DFT results

ωB97M-V//ωB97X-D3(BJ) gives the gas-phase dissociation SnMe2(OH)2⁺ → SnMe2(OH) + OH⁺ (remark: not checked against measurements) a dissociation energy at 0 K of 7.46 eV.

ωB97M-V//ωB97X-D3(BJ) predicts that the gas-phase dissociation LaCl2(NMe2)⁻ → LaCl2⁻ + NMe2 (remark: not checked against measurements) has a dissociation energy at 0 K of 3.36 eV.

ωB97M-V//ωB97X-D3(BJ) gives the gas-phase dissociation Ti(OMe)2⁺ → Ti(OMe) + OCH3⁺ (rearranged) (remark: not checked against measurements; unsure, as CCSD(T) disagrees; a ground state's spin is unsure) a dissociation energy at 0 K of 5.70 eV.

ωB97M-V//ωB97X-D3(BJ) gives the gas-phase dissociation Ta(vinyl)Cl4⁺ (rearranged) → TaCl4⁺ + C2H3 (remark: not checked against measurements) a dissociation energy at 0 K of 1.07 eV.

ωB97M-V//ωB97X-D3(BJ) gives the gas-phase dissociation GeHEt⁻ → GeH⁻ + C2H5 (remark: not checked against measurements) a dissociation energy at 0 K of 2.21 eV.

ωB97M-V//ωB97X-D3(BJ) predicts that the gas-phase dissociation SbOCl3⁺ → SbCl3 + O⁺ (remark: not checked against measurements) has a dissociation energy at 0 K of 5.81 eV.

ωB97M-V//ωB97X-D3(BJ) predicts that GeCl2(NH3)⁺ → Cl⁺ + GeCl(NH3) in the gas phase (remark: not checked against measurements) has a dissociation energy at 0 K of 8.49 eV.

ωB97M-V//ωB97X-D3(BJ) predicts that the gas-phase fragmentation [GeCl3(NH2)]⁺ → [GeCl3]⁺ + NH2 (remark: not checked against measurements) has a dissociation energy at 0 K of 2.10 eV.

ωB97M-V//ωB97X-D3(BJ) gives the CFI2 + I⁺ dissociation channel of the isolated, rearranged CFI3⁺ ion (remark: not checked against measurements) a dissociation energy at 0 K of 2.89 eV.

ωB97M-V//ωB97X-D3(BJ) predicts that the reaction YOCl⁺(g) → YCl⁺(g) + O(g) (remark: not checked against measurements) has a dissociation energy at 0 K of 4.29 eV.

ωB97M-V//ωB97X-D3(BJ) gives the gas-phase dissociation APTES⁺ → CH3CH2OSi(O)(OCH2CH3)CH2CH2CH2NH2⁺ (rearranged) + C2H5 (parent molecule: (3-aminopropyl)triethoxysilane) (remark: not checked against measurements) a dissociation energy at 0 K of 0.10 eV.

ωB97M-V//ωB97X-D3(BJ) predicts that the unimolecular decomposition AgCl(CO)⁻ → CO + AgCl⁻ in vacuum (remark: not checked against measurements) has a dissociation energy at 0 K of 0.42 eV.

ωB97M-V//ωB97X-D3(BJ) gives the gas-phase dissociation BuPO3H2⁺ (rearranged) → CH3CH2CH2CH2P(O)OH⁺ + OH (parent molecule: butylphosphonic acid) (remark: not checked against measurements) a dissociation energy at 0 K of 3.60 eV.

ωB97M-V//ωB97X-D3(BJ) gives the gas-phase dissociation ZnEt2(SMe2)⁺ → ZnEt2⁺ + Me2S (remark: not checked against measurements) a dissociation energy at 0 K of 1.25 eV.

ωB97M-V//ωB97X-D3(BJ) predicts that the gas-phase reaction MoOF4⁻ → MoF4⁻ + O (remark: not checked against measurements; unsure, as CCSD(T) disagrees) has a dissociation energy at 0 K of 6.64 eV.

ωB97M-V//ωB97X-D3(BJ) predicts that the gas-phase dissociation BrF⁺ → Br + F⁺ (remark: not checked against measurements) has a dissociation energy at 0 K of 8.33 eV.

ωB97M-V//ωB97X-D3(BJ) gives the gas-phase reaction NiHF⁻ → NiH⁻ + F (remark: not checked against measurements; a ground state's spin is unsure) a dissociation energy at 0 K of 5.97 eV.

ωB97M-V//ωB97X-D3(BJ) predicts that the unimolecular decomposition Cu(CO)3⁻ → CO + Cu(CO)2⁻ in vacuum (remark: not checked against measurements) has a dissociation energy at 0 K of 0.93 eV.

ωB97M-V//ωB97X-D3(BJ) predicts that the gas-phase dissociation SbO2F⁺ → SbO2 + F⁺ (remark: not checked against measurements) has a dissociation energy at 0 K of 9.52 eV.

ωB97M-V//ωB97X-D3(BJ) predicts that the gas-phase dissociation 1,4-C6H4F2⁺ → C6H3F2⁺ (SMILES Fc1[c]cc(F)cc1) + H (parent molecule: 1,4-difluorobenzene) (remark: not checked against measurements) has a dissociation energy at 0 K of 5.10 eV.

ωB97M-V//ωB97X-D3(BJ) predicts that the cleavage of an isolated Ru(NH3)⁺ ion into NH3⁺ and a neutral ruthenium atom (remark: not checked against measurements; an atom's spin-orbit lowering may be too small) has a dissociation energy at 0 K of 5.12 eV.

ωB97M-V//ωB97X-D3(BJ) gives the gas-phase dissociation IrCp(CO)(OH2)⁺ → Ir(CO)(OH2)⁺ + Cp (remark: not checked against measurements) a dissociation energy at 0 K of 4.23 eV.

ωB97M-V//ωB97X-D3(BJ) gives the gas-phase dissociation Si3Cl8⁺ → SiCl3SiCl2SiCl2⁺ (rearranged) + Cl (parent molecule: octachlorotrisilane) (remark: not checked against measurements) a dissociation energy at 0 K of 2.09 eV.

ωB97M-V//ωB97X-D3(BJ) predicts that the gas-phase dissociation EtCp⁺ → C7H8⁺ (SMILES CCC1=CC=C[C]1) + H (parent molecule: ethylcyclopentadienyl radical) (remark: not checked against measurements; a ground state's spin is unsure) has a dissociation energy at 0 K of 5.02 eV.

ωB97M-V//ωB97X-D3(BJ) predicts that gas-phase bond cleavage in TaF5(PH3)⁻ yielding TaF4(PH3) + F⁻ (remark: not checked against measurements) has a dissociation energy at 0 K of 3.71 eV.

ωB97M-V//ωB97X-D3(BJ) gives the gas-phase dissociation 2-C5F8⁻ → CF3CFCCCF3 + F⁻ (parent molecule: octafluoro-2-pentyne) (remark: not checked against measurements) a dissociation energy at 0 K of 2.13 eV.

ωB97M-V//ωB97X-D3(BJ) predicts that the gas-phase dissociation AlH2Et⁺ → AlHEt⁺ + H (remark: not checked against measurements) has a dissociation energy at 0 K of 1.15 eV.

ωB97M-V//ωB97X-D3(BJ) gives the gas-phase dissociation HfBr(NMe2)⁺ → HfBr⁺ + NMe2 (remark: not checked against measurements; spin-contaminated) a dissociation energy at 0 K of 4.37 eV.

ωB97M-V//ωB97X-D3(BJ) gives the gas-phase dissociation AlCpCl⁺ → AlCl + Cp⁺ (remark: not checked against measurements) a dissociation energy at 0 K of 3.99 eV.

ωB97M-V//ωB97X-D3(BJ) gives the gas-phase dissociation AlF3(OMe2)⁺ (in loosely held pieces) → AlF2(OMe2) + F⁺ (remark: not checked against measurements) a dissociation energy at 0 K of 13.68 eV.

ωB97M-V//ωB97X-D3(BJ) predicts that the gas-phase dissociation hfac⁻ → CF3CCHC(O)CF3 + O⁻ (parent molecule: the neutral radical of the hexafluoroacetylacetonato ligand) (remark: not checked against measurements) has a dissociation energy at 0 K of 7.97 eV.

ωB97M-V//ωB97X-D3(BJ) gives the gas-phase dissociation MoHF2⁺ → MoHF + F⁺ (remark: not checked against measurements) a dissociation energy at 0 K of 13.77 eV.